Crystal; Space group; Case; Theory; Result
CaAu2In; No. 225; keeping the YAu2In lattice; DFT (PBE); "density of states within about 0.2 eV of the Fermi level 0.375 states/eV per atom; mean Fermi velocity 9.644 10⁵ m/s; Drude plasma energy (mean over directions) 6.634 eV; resistivity times mean free path, ρλ (mean over directions) 11.23 10⁻¹⁶ Ω m²"
BAlPSb; No. 25; -; DFT (PBEsol); "density of states within about 0.2 eV of the Fermi level 0.302 states/eV per atom; mean Fermi velocity 5.860 10⁵ m/s"